Calculated properties

C on Si's site next to N on C's site in 4H-SiC in P63mc (4H polytype, charge 0, spin 1/2, on the hexagonal site of C and the quasi-cubic site of Si, about Cs symmetry, nucleus: C with 1 C at 1.57 Å and 3 Si at 1.90 to 1.95 Å, 1.57 Å from the atom with the most spin, mean of 2 alike) was studied in DD-PBE0 on HSE06 geometries, where its isotropic ¹³C hyperfine coupling a equals -18.1 MHz, its axial ¹³C hyperfine coupling b (A∥ = a + 2b) equals 2.20 MHz and its net spin on the atom (in its Voronoi cell) equals 0.021 electrons.
A Ru_C center in C in #227 (charge -1, spin 1/2, about C3v symmetry, nucleus: C with 4 C at 1.52 to 1.55 Å, 4.03 Å from the atom with the most spin, mean of 3 alike) was studied in r2SCAN on HSE06 geometries (remark: in a test radical the isotropic part was over 25% off the all-electron value), where its isotropic ¹³C hyperfine coupling a equals 18.9 MHz and its axial ¹³C hyperfine coupling b (A∥ = a + 2b) equals 1.15 MHz.